non-crystalline In–Ga–Zn oxide with [In]:[Ga]:[Zn] = 2:1:1, O atom (neighbours Zn at 1.90 Å (which has 4 O), Zn at 1.96 Å (4 O), Zn at 1.97 Å (3 O), In at 2.19 Å (6 O); H at 2.14 Å; 2.02 Å from the defect) at an O vacancy holding one H (charge -1; as H on metal; the missing O was bonded to 1 Ga and 2 Zn; nearest metals Zn at 1.6 Å, Ga at 1.6 Å, Zn at 2.2 Å, Zn at 2.6 Å and In at 3.3 Å); LAK ΔSCF on r2SCAN geometries (remark: not checked against measurements; a learned potential made the glass; the structure isn't a minimum in HSE06; it may ionize in a larger cell; metals trap two of the electrons, and in HSE06 such forms are almost never as stable as charge +1; without the cell's charged background, about 0.2 eV higher per unit of positive charge); core-level O 1s binding-energy shift (relative to its element's mean in the defect-free film): -0.57 eV